First-principles data

Within PBE, trigonal PbTiCSn (space group P3m1) is found to have a density of electronic states g(E) within roughly 0.2 eV on either side of the Fermi level of 0.629 states/eV per atom.